First-principles data

crystal	system	functional	remark	work function (WF) [eV]
bare Cu(111) surface	full inhibitor layer of dichlorodimethylsilane (bound by SiMe2Cl2 → SiC2H6Cl* + Cl*), 1.48 nm² cell, 2.0 molecules per nm²	r2SCAN+rVV10	this layer may not form	4.41
bare Mo(110) surface	inhibitor layer of iodoethane (bound by EtI → C2H5* + I*), 1.54 nm² cell, 0.7 molecules per nm²	r2SCAN+rVV10	-	4.22
bare Ru(0001) surface	full inhibitor layer of chlorotrimethylsilane (bound by SiMe3Cl → SiC3H8Cl* + ½ H2), 1.57 nm² cell, 2.5 molecules per nm²	r2SCAN+rVV10	a molecule has in effect broken	3.57
pristine cubic TaN(100), distorted	full inhibitor layer of trimethoxy(propyl)silane (bound by Si(nPr)(OMe)3 → SiC6H15O3* + ½ H2), 1.54 nm² cell, 1.3 molecules per nm²	r2SCAN+rVV10	its electronic state is in doubt	2.46
bare TiN(100)	inhibitor layer of acetone (bound by acetone → C3H5O* + ½ H2), 1.78 nm² cell, 0.6 molecules per nm²	r2SCAN+rVV10	-	2.95
(110) face of tungsten with a half monolayer of atomic oxygen adsorbed in threefold hollow positions (2×1 periodicity)	inhibitor layer of butanethiol (bound by BuSH → C4H9S* + ½ H2), 1.70 nm² cell, 0.6 molecules per nm²	r2SCAN+rVV10	-	4.56